Pb₃Sn₂S₄Se (space group C2, #5), point defect Ge(Pb) (site 3 of 3), site fraction 1/15; GGA-PBEsol (remark: doubtful); ΔE_sub 0.76 eV
Rh₃Ga₄ (space group R-3m, #166), point defect Au(Rh) (14-fold site), site fraction 1/12; r2SCAN+SOC; ΔE_sub 1.26 eV
AgAuS (space group P21/m), Te substituting for S, 1 in 12; MACE-MPA-0+D3(BJ) (machine-learned potential); ΔE_sub 0.44 eV
Pt2Ge (space group P31m), Rh substituting for Ge (site 1 of 2), 1 in 9; r²SCAN; ΔE_sub 2.48 eV
Sc₆AlSn (space group P4/mmm, #123), point defect Pb(Sn), site fraction 1/4; HSE (remark: doubtful: it includes the strain energy of another functional's geometry); ΔE_sub 0.52 eV
ZrMo2O8 (space group C2/m), Hf substituting for Zr, 1 in 4; DFT-LDA (remark: doubtful: it includes the strain energy of another functional's geometry); ΔE_sub 0.16 eV
Cu7Sn (space group Fm-3m), Bi substituting for Sn, 1 in 4; GGA-PBEsol (remark: doubtful); ΔE_sub 1.39 eV
zeta-Cu₁₀Sn₃ (space group P6₃/m, #176), point defect Al(Sn), site fraction 1/6; r²SCAN (remark: doubtful); ΔE_sub -0.84 eV
In₂GaAlP₄ (space group Amm2, #38), point defect Si(P) (next to 2 Ga and 2 In), site fraction 1/24; HSE (remark: doubtful: it includes the strain energy of another functional's geometry); ΔE_sub 2.34 eV
TiSnSe4 (space group P-3m1), Al substituting for Sn, 1 in 6; r2SCAN+D3(BJ); ΔE_sub -0.71 eV
NaScAg₂Cl₆ (space group R3, #146), point defect Au(Ag) (site 2 of 2), site fraction 1/8; MS1 (remark: doubtful: it includes the strain energy of another functional's geometry); ΔE_sub 1.33 eV
IrNiCu₂Al₄ (space group Cmm2, #35), point defect Pt(Ir), site fraction 1/4; r²SCAN; ΔE_sub 0.17 eV
barium yttrium oxide (BaY₂O₄) (space group Fd-3m, #227), point defect Rb(Ba), site fraction 1/8; r2SCAN+SOC; ΔE_sub 4.95 eV
Pd₅AgSi (space group P4/mmm, #123), point defect Pb(Ag), site fraction 1/4; GGA-PBEsol; ΔE_sub -1.11 eV
Ti₄WRu₃ (space group P4/mmm, #123), point defect Ta(Ti) (8-fold site), site fraction 1/16; HSE; ΔE_sub 0.39 eV
Ra₂ScWO₆ (space group Fm-3m, #225), point defect Ta(W), site fraction 1/4; PET-MAD-S 1.6 (machine-learned potential); ΔE_sub -3.29 eV
Cd₃STe₂ (space group P1, #1), point defect As(Te) (site 1 of 4), site fraction 1/8; r2SCAN+SOC (remark: doubtful: it includes the strain energy of another functional's geometry); ΔE_sub 1.39 eV
Sn2Ge2S3Se5 (space group P3m1), In substituting for Sn (next to 6 Se), 1 in 6; SevenNet-l3i5+D3(BJ) (machine-learned potential); ΔE_sub 0.26 eV
Sr₂RuGa₆ (space group P-3, #147), point defect Hg(Ga), site fraction 1/18; AM05 (remark: doubtful: it includes the strain energy of another functional's geometry); ΔE_sub -0.01 eV
TaMo₃S₇Se (space group P3m1, #156), point defect As(Se), site fraction 1/4; r2SCAN+D3(BJ); ΔE_sub 1.62 eV
La8AsSe4S3 (space group R-3m), Y substituting for La (next to 3 S and 3 Se), 1 in 16; PET-OMAD-S (machine-learned potential); ΔE_sub 0.12 eV
tin disulfide (SnS₂) (space group R-3m, #166), point defect Fe(Sn) (site 1 of 2), site fraction 1/12; PET-OMat-S (machine-learned potential) (remark: doubtful: it includes the strain energy of another functional's geometry); ΔE_sub 0.63 eV
tetragonal barium tungstate, point defect Fe(W), site fraction 1/4; r2SCAN+rVV10 (remark: doubtful: it includes the strain energy of another functional's geometry); ΔE_sub 6.21 eV
YCu3Ga2 (space group Cmmm), Ag substituting for Cu (8-fold site), 1 in 18; GGA-PBEsol; ΔE_sub 0.41 eV
La₂RuN₃ (space group Immm, #71), point defect O(N) (next to 2 Ru), site fraction 1/15; GGA-PBEsol; ΔE_sub -2.80 eV
Mg5ZnO6 (space group R32), P substituting for O (site 1 of 3), 1 in 24; DFT-LDA (remark: doubtful: it includes the strain energy of another functional's geometry); ΔE_sub 9.37 eV
Sr₂Ir₃AgGa₄ (space group C222, #21), point defect Al(Ga) (site 3 of 3), site fraction 1/12; GGA-PBEsol; ΔE_sub -0.12 eV
Cd2GeAs4 (space group Pnma), In substituting for Ge, 1 in 4; HSE (remark: doubtful: it includes the strain energy of another functional's geometry); ΔE_sub 0.43 eV
La₂AgGa₁₀ (space group C2/m, #12), point defect Zn(Ga) (site 1 of 4), site fraction 1/40; r²SCAN; ΔE_sub -0.07 eV
anti-CdI2-type Ti2O (space group P-3m1), S substituting for O, 1 in 9; GGA-PBEsol; ΔE_sub 3.77 eV
rhombohedral Bi2Se3 (space group R-3m), aluminum on the bismuth site, 1 in 14; HSE (remark: doubtful: it includes the strain energy of another functional's geometry); ΔE_sub -1.02 eV
lanthanum chromite (LaCrO₃) (space group R-3c, #167), point defect Sr(La), site fraction 1/8; r²SCAN; ΔE_sub 2.60 eV